DFT results

Compound	Space group	Case	measured	Theory	Remark	Result
Cu3VSe3Te	R3m	keeping the Cu3VS3Te lattice	-	TPSSh	-	calculated bandgap 1.29 eV
Mg2ZrIn	P4/mmm	-	-	PBEsol	without LO-TO splitting	highest optical phonon frequency at Γ 238 cm-1
Mg2ZnS2Te	Cmc21	-	-	LDA	-	heat of formation -1.05 eV atom⁻¹
CoSi2N2S2	C2/m	P = 2 GPa	-	r2SCAN+rVV10	-	magnetic moment per atom 0.14 μ_B/atom
In6P3Sb2As	C2/m	-	-	PBEsol	-	electronic DOS in a window of about ±0.4 eV centered on the Fermi energy 0.445 states/eV per atom; maximum zone-centre phonon frequency ω_max of the modelled cell 244.9 cm-1; energy of mixing ΔE_mix (reference states: In2PSb and In2PAs, both in space group C2/m) 7.649 meV per atom
SiP	R3m	-	SiP (Cmc21): formation enthalpy = -61.9 kJ/mol, or -0.321 eV/atom (298 K)	r2SCAN+rVV10	-	heat of formation -0.17 eV atom⁻¹
NaLiMgS2	P3m1	-	-	PBEsol	without LO-TO splitting	highest optical phonon frequency at Γ 403 cm-1
TaZr2Se6	P-3m1	-	-	rVV10	-	electronic DOS in a window of about ±0.2 eV centered on the Fermi energy 0.355 states/eV per atom
SrTa2O6	P4/mmm	-	-	r2SCAN+rVV10	-	heat of formation -3.31 eV atom⁻¹
B3AlPSb3	R3m	-	-	rev-vdW-DF2	-	calculated bandgap 0.00 eV
PtNiO4	C2/m	-	-	r2SCAN+D3(BJ)	-	average O-site bond length (3 nearest neighbors) 1.948 Å
AuPbBi	F-43m	-	-	HSE06	-	heat of formation -0.05 eV atom⁻¹